DFT results

Ge6O (P-31m), at 5 GPa; DFT-PBEsol; lattice parameter a 5.264 Å; ρ 6.677 g/cm^3; average nearest-neighbour interatomic distance 2.274 Å; minimum first-shell distance around Ge 2.274 Å; d_max from Ge to its first coordination shell 2.274 Å; ΔV/V -5.533 %
LiF (Fm-3m, #225); GW (G0W0 from PBE); theoretical E_gap 13.55 eV; vs experimental value: band gap 14.2 eV
WTiO4 (Cmmm, #65), +3.6% strain applied along the [100] axis; DFT-PBE; theoretical E_gap 0.00 eV
CdI2-type PtSe2; rev-vdW-DF2; lowest ω_opt(Γ) (< 0 if imaginary) 160.7 1/cm
Mn2NiAuSb2 (R3m, #160); PET-OMat-S (machine-learned potential); c44 29.43 GPa; Poisson's ratio from the Hill-averaged bulk and shear moduli 0.354; longitudinal sound speed in the polycrystalline material 3.856 km/s; polycrystalline transverse sound velocity 1.831 km/s; Debye characteristic temperature from elastic data 226.8 K
1T-TiSe2 (P-3m1, #164), pressure: 4.5 GPa; PBE+D3(BJ); ΔV/V -7.621 %
CrMnB8 (P2/m, #10); PET-OMat-S (machine-learned potential); lowest ω_opt(Γ) (< 0 if imaginary) 271.5 1/cm
Ni3CuIn2 (P-6m2, #187); DFT-PBEsol; E_form -0.03 eV/atom
PtSi4 (P4/nbm, #125); DFT-PBE; lattice parameter a 5.749 Å; lattice constant c 4.618 Å; ρ 6.690 g/cm^3; average nearest-neighbour interatomic distance 2.507 Å; minimum first-shell distance around Si 2.507 Å; d_max from Si to its first coordination shell 3.118 Å
ordered SnPtS2Te1.5Se0.5, two-dimensional structure, +4.5% uniaxial strain along the shortest lattice vector; DFT-PBEsol (remark: doubtful); work function Φ 4.78 eV
ordered Si1.5Ge0.5C (I-4m2, #119); DFT (LDA); lattice parameter a 3.315 Å; lattice constant c 14.56 Å; ρ 3.753 g/cm^3; average nearest-neighbour interatomic distance 2.000 Å
Pd3Cd3Al2 (Pmm2, #25); PET-OMat-S (machine-learned potential); lowest ω_opt(Γ) (< 0 if imaginary) 17.03 1/cm
Fe3Se4 (C2/m, #12); DFT-PBEsol; E_form -0.30 eV/atom; vs experimental value: formation enthalpy -50.7 kcal/mol (298 K)
Ba2CuCrF8 (Fmmm, #69), +1.5% biaxial strain parallel to (100); DFT-PBEsol; theoretical E_gap 0.00 eV
KLaInTaO6 (P4mm); HSEsol; theoretical E_gap 2.96 eV
Co2PtPdNi4 (Pmmm); DFT-PBEsol; net spin moment 0.89 μB/atom